Simulation summary

Task: estimate the HSE06 hybrid DFT result for ScAgZn2 (Fm-3m).
Answer: formation energy -0.27 eV/atom

Task: estimate the DFT-LDA result for Y3SnSb4 (Pm-3m).
Answer: volume 28.2 Å³/atom

Task: estimate the DFT-LDA result for NbCo4Al (F-43m) (uniaxial strain ∥ [001]: -1.5%).
Answer: density of states within about 0.2 eV of the Fermi level 1.164 states/eV per atom, energy relative to the unstrained cell 1.940 meV/atom and uniaxial stress, positive in tension -3.501 GPa

Q: What does HSE06 hybrid DFT give for Cu2Co (P-3m1) (remark: doubtful)?
A: The lowest optical phonon at the zone centre (negative if imaginary) is 63.92 cm⁻¹.